{"formula": "3R-MoS2", "sg": "R3m", "case": "Ni on Mo's site", "xc": "r2SCAN+rVV10 with HSE06 band edges", "remark": "such peaks were too low in GaN; this method missed its lab check on levels", "emission peak if radiative (electron capture at charge 0) [eV]": 0.82}
{"formula": "HfZrO4", "sg": "P-1", "case": "P on O's site, an ordered alloy, on the 2i site with 1 Hf + 2 Zr + 1 O neighbours at a mean 2.20 Å", "xc": "r2SCAN with HSE06 band edges", "remark": "such peaks were too low in GaN; this method missed its lab check on levels", "emission peak if radiative (hole capture at charge -1) [eV]": 2.18}
{"formula": "cubic BN", "case": "Mg interstitial (Mg_i)", "xc": "r2SCAN with HSE06 band edges", "remark": "a lower state may be missing; such peaks were too low in GaN", "emission peak if radiative (hole capture at charge +1) [eV]": 2.30}
{"formula": "4H-SiC", "case": "Mo-on-C substitution (MoC), on the 2b site with 4 Si neighbours at a mean 1.88 Å", "xc": "r2SCAN with HSE06 band edges", "remark": "such peaks were too low in GaN", "emission peak if radiative (hole capture at charge 0) [eV]": 1.55}